Computed values

Calculations on chalcopyrite BeSiAs2 [I-42d] (temperature: 300, mass of: Si, mass: 72.6) with Boltzmann equation in r2SCAN, with Si's mass set to 72.6 yield a share of the lattice thermal conductivity that is tunnelling between modes at 300 K by the Boltzmann equation in r2SCAN, with one element's mass changed of 0.29 %, a share of the heat-carrying phonons' scattering that is by four-phonon collisions at 300 K by the Boltzmann equation in r2SCAN, with one element's mass changed of 5.7 %, a free path beyond which half of the heat is carried at 300 K by the Boltzmann equation in r2SCAN, with one element's mass changed of 490.4 nm, a lattice thermal conductivity along a at 300 K by the Boltzmann equation in r2SCAN, with one element's mass changed of 59.05 W/(m K), a lattice thermal conductivity along b at 300 K by the Boltzmann equation in r2SCAN, with one element's mass changed of 59.05 W/(m K) and a lattice thermal conductivity along c at 300 K by the Boltzmann equation in r2SCAN, with one element's mass changed of 57.59 W/(m K). With Boltzmann equation in r2SCAN, with Al's mass set to 68, we obtain for AlZnSbTe [R3m, No. 160] (temperature: 300, mass of: Al, mass: 68.0) a share of the lattice thermal conductivity that is tunnelling between modes at 300 K by the Boltzmann equation in r2SCAN, with one element's mass changed of 0.30 %, a share of the heat-carrying phonons' scattering that is by four-phonon collisions at 300 K by the Boltzmann equation in r2SCAN, with one element's mass changed of 14.1 %, a free path beyond which half of the heat is carried at 300 K by the Boltzmann equation in r2SCAN, with one element's mass changed of 110.4 nm, a lattice thermal conductivity along a at 300 K by the Boltzmann equation in r2SCAN, with one element's mass changed of 15.06 W/(m K), a lattice thermal conductivity along b at 300 K by the Boltzmann equation in r2SCAN, with one element's mass changed of 15.06 W/(m K) and a lattice thermal conductivity along c at 300 K by the Boltzmann equation in r2SCAN, with one element's mass changed of 15.10 W/(m K). Calculations on ZnBa₂TeO₆ [Fm-3m, No. 225] (temperature: 300, mass of: O, mass: 4.0) with Boltzmann equation in r2SCAN, with O's mass set to 4 yield a share of the lattice thermal conductivity that is tunnelling between modes at 300 K by the Boltzmann equation in r2SCAN, with one element's mass changed of 5.03 %, a share of the heat-carrying phonons' scattering that is by four-phonon collisions at 300 K by the Boltzmann equation in r2SCAN, with one element's mass changed of 13.5 %, a free path beyond which half of the heat is carried at 300 K by the Boltzmann equation in r2SCAN, with one element's mass changed of 15.0 nm, a lattice thermal conductivity along a at 300 K by the Boltzmann equation in r2SCAN, with one element's mass changed of 5.52 W/(m K), a lattice thermal conductivity along b at 300 K by the Boltzmann equation in r2SCAN, with one element's mass changed of 5.52 W/(m K) and a lattice thermal conductivity along c at 300 K by the Boltzmann equation in r2SCAN, with one element's mass changed of 5.52 W/(m K). Calculations on Cd₄HgTe₅ [R3m, No. 160] (temperature: 300, mass of: Hg, mass: 65.4) with Boltzmann equation in r2SCAN+rVV10, with Hg's mass set to 65.4 yield a share of the lattice thermal conductivity that is tunnelling between modes at 300 K by the Boltzmann equation in r2SCAN, with one element's mass changed of 6.73 %, a share of the heat-carrying phonons' scattering that is by four-phonon collisions at 300 K by the Boltzmann equation in r2SCAN, with one element's mass changed of 40.7 %, a free path beyond which half of the heat is carried at 300 K by the Boltzmann equation in r2SCAN, with one element's mass changed of 42.9 nm, a lattice thermal conductivity along a at 300 K by the Boltzmann equation in r2SCAN, with one element's mass changed of 2.28 W/(m K), a lattice thermal conductivity along b at 300 K by the Boltzmann equation in r2SCAN, with one element's mass changed of 2.28 W/(m K) and a lattice thermal conductivity along c at 300 K by the Boltzmann equation in r2SCAN, with one element's mass changed of 1.97 W/(m K).